DFT results

Calculations on La2Rh4GaSb3 [P-4m2] with r2SCAN yield a d ln μ/d ln V of the magnetic moment μ of 5.47 and an inverse volume compressibility of 123 GPa.
Calculations on AlPo [P6_3/mmc] with r²SCAN+rVV10 yield a ΔE_f of -0.22 eV atom⁻¹.
With r²SCAN+U+rVV10, we obtain for MnTl2CsBr5 [I4/mcm] an electron mass m* in the basal (ab) plane of 0.79 m₀ and a c-axis electron effective mass of 1.8 m₀.
Calculations on Ca2Nb2O7 [P21] with r2SCAN yield a modulus of rigidity of 67.8 GPa, a Young modulus of 172 GPa, a Poisson ratio of 0.27, a volumetric mass density of 4.49 g/cc, an inverse volume compressibility of 121 GPa and a universal anisotropy factor A_U of 0.56. In the lab, Ca2Nb2O7 (P21) shows a density of 4.39 g/cm³.
With r²SCAN+U, we obtain for UGa2NaI8 [P2/m] a per-atom electron population of the occupied I(5p) states of 5.2 and an E_F-referenced center of mass of the occupied I 5p partial DOS of -2.27 eV.
With r2SCAN, we obtain for HfY2O5 [Cmcm] a B/G of 2.98, a v_l of 6.16 km s⁻¹, a transverse acoustic velocity of 2.97 km s⁻¹, a mean sound velocity v_m of 3.34 km s⁻¹, a characteristic Debye temperature Θ of 398 K and an amorphous limit of the lattice thermal conductivity of 1.1 W/(m K).
With r²SCAN+U, we obtain for Ni3VO8As [C2/m] a hole effective mass along the c axis of 2.6 m₀, a b-axis hole effective mass of 4.1 m₀ and an a-axis hole effective mass of 42 m₀.
With r²SCAN+rVV10, we obtain for C12H10Li2O6 [C2/c] a volumetric mass density of 1.52 g/cc.